DFT results

Task: estimate the r2SCAN meta-GGA result for tetragonal In2Ga2BAs5(100) [I-4m2] (4.0 Å thick film).
Answer: electron affinity χ 4.1 eV

Q: What does DFT (PBEsol) give for a (110)-cut slab of Sr2Ir (about 8 Å thick, with rhodium in place of the outermost iridium)?
A: The work function is 2.9 eV.

Task: estimate the r2SCAN meta-GGA result for rhombohedral Sc4Pd2CuIn [R-3m].
Answer: calculated band-gap energy 0.0 eV

Q: What does CAM-B3LYP give for Sb substituting for S (site 3 of 3) in Pb6S5Se [Pmmm] (1 in 10) (remark: doubtful: the result may have an error that comes from the set-up or the analysis)?
A: The calculated maximum gap around the Fermi energy is 0.366 eV.

Task: estimate the DFT (PBEsol) result for a neutral Rh-on-Mn antisite in HfMnIrRh [F-43m] (32-atom cell, from the pure elements).
Answer: defect formation enthalpy ΔHf 0.6 eV

Task: estimate the r2SCAN meta-GGA result for orthorhombic Ti4Al(100) [Imma] (4.4 Å thick film).
Answer: surface energy 2.0 J m⁻²

Q: What does DFT (PBEsol) give for CoCu7Al2 [Pm]?
A: The magnetic moment per atom is 0.1 μB per atom.

Q: What does r2SCAN meta-GGA give for monoclinic NiPd3Ge4 [Cc]?
A: The V/N is 15 Å^3/atom.

Q: What does r2SCAN meta-GGA give for the (100) surface of InAlSe2 [I4/mcm] (8.1 Å film)?
A: The surface energy is 0.1 J m⁻².

Q: What does HSE06 hybrid DFT give for the (11-20) surface of RbCoBiCl6 [P312] (6.7 Å film) (remark: doubtful: the result may have an error that comes from the set-up or the analysis)?
A: The highest spin magnetic moment among all atomic sites is 2.645 μ_B.

Q: What does r2SCAN+rVV10 give for monoclinic Mg7Zn2Al2(100) [C2/m] (10.6 Å thick film)?
A: The work function is 3.8 eV.

Q: What does HSE12s give for tetragonal V2CoPd [P4/mmm]?
A: The density of electronic states g(E) within roughly 0.2 eV on either side of the Fermi level is 0.684 states/eV per atom and the average Fermi velocity is 4.679 10⁵ m/s.

Task: estimate the PET-OMat-S (machine-learned potential) result for a neutral Cd vacancy in CdZn2STe2 [P3m1] (24-atom cell, from the pure elements).
Answer: defect formation enthalpy ΔHf 2.9 eV

Q: What does DFT-LDA give for a 2D sheet of orthorhombic AgS2 [Fmmm] (layer count 2)?
A: The VBM depth below vacuum is 5.5 eV.

Task: estimate the HSE06 hybrid DFT result for a (110)-cut slab of Zr2MnRh (about 11 Å thick, with iron in place of the outermost manganese).
Answer: work function 4.1 eV

Task: estimate the DFT-LDA result for a neutral Ta vacancy (site 3 of 3) in tetragonal Ta3Mo [I4/mmm] (32-atom supercell).
Answer: density of electronic states g(E) within roughly 0.4 eV on either side of the Fermi level 1.073 states/eV per atom

Q: What does HISS give for Ti incorporated on the Zr sublattice in rhombohedral YZrN2 [R-3m] (1-in-7 replacement)?
A: The density of electronic states g(E) within roughly 0.4 eV on either side of the Fermi level is 0.188 states/eV per atom.

Task: estimate the DFT (PBEsol) result for W incorporated on the Nb sublattice (7-fold site) in tetragonal Nb5Te4 [I4/m] (1-in-15 replacement).
Answer: a-axis length 10.26 Å, c 3.628 Å, mean dopant-site bond length (CN = 7) 2.802 Å and atomic volume change ΔΩ/Ω0 -0.300 %

Q: What does r2SCAN meta-GGA give for μ-phase Ta7Fe6(10-11) (8.4 Å thick film) (remark: doubtful)?
A: The work function is 4.1 eV.

Task: estimate the DFT (PBEsol) result for Zr2PtGe [P21/m] (remark: without LO-TO splitting).
Answer: highest phonon wavenumber at q = 0 (without LO–TO splitting) 224 cm⁻¹

Q: What does r2SCAN+rVV10 give for Mn incorporated on the Pt sublattice in tetragonal PtAuCuIn [I-4m2] (1-in-8 replacement) (remark: doubtful: it includes the strain energy of another functional's geometry)?
A: The substitution energy is 0.7 eV.

In the lab, undoped CaF2 (Fm-3m) shows a band gap of 12.6 eV.
Q: What does DFT (PBEsol) give for Pd substituting for Ca in CaF2 [Fm-3m] (1 in 8)?
A: The calculated maximum gap around the Fermi energy is 3.433 eV and the calculated energy gap between occupied and unoccupied states is 1.089 eV.

Task: estimate the AM05 result for the (11-20) surface of Ga3AlPAs3 [P3m1] (9.9 Å film) (remark: doubtful: it includes the strain energy of another functional's geometry).
Answer: surface energy 0.6 J m⁻²

Q: What does HSE06 hybrid DFT give for substitutional Li (14-fold site) in hexagonal titanium (Ti) [P6/mmm] (doped with 2.78% lithium)?
A: The density of electronic states g(E) within roughly 0.4 eV on either side of the Fermi level is 0.636 states/eV per atom.